Simulation summary

PBEsol predicts that Ba₂ULi₂S₅ (space group No. 12) has a shear modulus (Hill average) of 23.96 GPa, a Young's modulus (Hill average) of 60.45 GPa, a largest spin moment on one atom of 1.755 μB, a Poisson's ratio (Hill average) of 0.262, a longitudinal speed of sound in a polycrystal of 3.901 km/s and a transverse speed of sound in a polycrystal of 2.216 km/s.
PET-OMat-S (machine-learned potential) predicts that Ir₃Ni₃Ge₂Si₂ (space group No. 8) has a shear modulus (Hill average) of 39.43 GPa, a Young's modulus (Hill average) of 110.6 GPa, a Poisson's ratio (Hill average) of 0.402, a longitudinal speed of sound in a polycrystal of 4.662 km/s, a transverse speed of sound in a polycrystal of 1.887 km/s and an elastic Debye temperature of 262.0 K.